Simulation summary

According to r2SCAN+SOC, TiRu2RhAl2 [Cmmm] (-1.2% uniaxial strain along [010]) has a calculated band gap Eg of 0.00 eV.
According to RS-DDH, CsBrF2 [R-3m] (+1.5% biaxial strain in the (0001) plane, other dimensions held) has a calculated band gap Eg of 6.84 eV.